Calculated properties

an α-In2Se3-type monolayer of In2S3 (at +1% biaxial strain, in a form with sixfold metals and the middle anion centred (AbCaB), on the polar form's lattice) was studied in HSE06 on r²SCAN+rVV10 geometries (remark: not checked against measurements), where its energy relative to the polar form equals 175.38 meV per 5-atom cell.
single-layer Ga2S3 with an α-In2Se3-type structure (in a form with sixfold metals and the middle anion moved along a lattice vector, on the polar form's lattice) was studied in PBEsol (remark: not checked against measurements), where its energy relative to the polar form equals 119.91 meV per 5-atom cell.
an α-phase In2Se3 monolayer (at +1% biaxial strain, in a form that is polar, but stacked as AbBaC, on the polar form's lattice) was studied in r²SCAN+rVV10 (remark: not checked against measurements), where its energy relative to the polar form equals 5.86 meV per 5-atom cell.
single-layer Ga2Se3 with an α-In2Se3-type structure (at -4% biaxial strain, in a form with sixfold metals and the middle anion centred (AbCaB), on the polar form's lattice) was studied in LDA (remark: not checked against measurements; the gap closes away from the polar form, so it's sensitive to the k-mesh), where its energy relative to the polar form equals 129.98 meV per 5-atom cell.